formula	case	theory	remark	result
cleavage of the Ge–O bond by aqueous OH⁻ in the GeCl2(OH)-OGeH3 cluster model of GeO2	3 further explicit waters, etchant at 1 mol/L, associative path	r²SCAN-D4/SMD//B3LYP-D4	this method missed its lab check	Gibbs free energy change for forming the third intermediate (adduct) from the isolated reactants at 25 °C -35.1 kJ mol⁻¹; ΔG(isolated reactants → Ge–O cleavage TS4) at 25 °C -28.1 kJ mol⁻¹; free energy of the product complex with respect to the isolated reactants at 25 °C -64.2 kJ mol⁻¹
Zr_Al at the 180° (10-10) domain wall in wurtzite AlN	the zigzag inversion boundary IDB*, charge +1, one defect per 93 Å² of wall	r²SCAN+rVV10	not checked against measurements; uncorrected for its images' field, which can attract the wall	defect binding energy at the domain wall, where positive values favour binding 0.016 eV; unsigned energy difference of the defect between the two domains 0.000 eV